DFT results

crystal	system	method	remark	desorption energy of the etch product [eV]
α-AlF3(11-20)	reaction AlCl* + 2 F* → Al vacancy + AlF2Cl(g) at a top Al atom (originally bonded to 5 F), 1.39 nm² cell	ωB97M-V//r²SCAN+rVV10	not checked against measurements	4.03
amorphous Al2O3 (7.2 F nm⁻²)	reaction Al(acac)2* + F* → Al vacancy + AlF(acac)2(g) at a top Al atom (originally bonded to 2 O and 2 F), cell area 1.11 nm²	HSE06-D3(BJ)//r²SCAN+rVV10	not checked against measurements; crowded by its periodic images; one patch of a glass that a learned potential made; the surface is metastable, as it has a lower form	3.04
amorphous HfO2 (6.7 F nm⁻²)	reaction HfBr* + 3 F* → Hf vacancy + HfF3Br(g) at a top Hf atom (originally bonded to 5 F and 1 O), cell area 1.19 nm²	RPBE//r²SCAN+rVV10	not checked against measurements; one patch of a glass that a learned potential made; the surface is metastable, as it has a lower form	1.36